First-principles data

* amorphous InGaZnO₄ (a-InGaZnO₄), O atom (of a hydroxyl; neighbours Ga at 1.89 Å (which has 5 O), In at 2.08 Å (5 O); H at 1.013 Å; 1.01 Å from the defect) at interstitial H (charge +1; as a hydroxyl; nearest metals Ga at 2.5 Å, In at 2.6 Å, In at 2.7 Å, In at 2.9 Å and Ga at 2.9 Å): r2SCAN (remark: not checked against measurements; a learned potential made the glass; includes a lasting rearrangement of the glass; without the cell's charged background, about 0.2 eV higher per unit of positive charge; with the core hole its sign may differ) O 1s binding energy shift in the initial-state approximation, relative to the O mean in the pristine film 0.41 eV, initial-state chemical shift of the O 1s XPS binding energy from the same atom's defect-free value 0.91 eV
* AlF₃ on α-cristobalite SiO₂(101) with 4.9 single silanols per nm², associative (non-dissociative) adsorption at 0.61 nm⁻²: RPBE-D3//r²SCAN+rVV10 (remark: the same calculation in r2SCAN+rVV10 missed its lab check; counts from the monomer, though the vapour can be largely dimers) energy of adsorption, negative when adsorption is favorable -1.54 eV